{"formula": "a-InGaO (In:Ga = 2:1)", "case": "O atom (bonded to 3 In and 1 Ga; to 3 In without the defect; 3.74 Å from the defect) at an O vacancy holding one H (charge +1; as H on metal; the missing O was bonded to 2 In and 2 Ga; nearest metals In at 1.9 Å, Ga at 2.0 Å, In at 2.1 Å, Ga at 2.9 Å and Ga at 3.6 Å)", "xc": "DFT-r2SCAN", "remark": "not checked against measurements; a learned potential made the glass; includes a lasting rearrangement of the glass; without the cell's charged background, about 0.2 eV higher per unit of positive charge; with the core hole its sign may differ", "O 1s XPS binding energy shift (initial-state approximation) referenced to the mean of all O sites in the defect-free film [eV]": -0.57, "initial-state O 1s core-level shift (CLS) from the same atom's binding energy in the pristine structure [eV]": -0.34}
{"formula": "amorphous InGaZnO4 (cooled at 3 K/ps)", "case": "O atom (bonded to 2 Ga and 1 Zn; to 1 In, 2 Ga and 1 Zn without the defect; 2.53 Å from the defect) at an O vacancy (charge +2; the missing O was bonded to 1 Ga and 2 Zn; nearest metals Zn at 2.1 Å, Ga at 2.1 Å, Zn at 2.9 Å, In at 2.9 Å and Ga at 3.1 Å)", "xc": "DFT-r2SCAN", "remark": "not checked against measurements; a learned potential made the glass; includes a lasting rearrangement of the glass; without the cell's charged background, about 0.2 eV higher per unit of positive charge; with the core hole its sign may differ", "O 1s XPS binding energy shift (initial-state approximation) referenced to the mean of all O sites in the defect-free film [eV]": 0.20, "initial-state O 1s core-level shift (CLS) from the same atom's binding energy in the pristine structure [eV]": 0.18}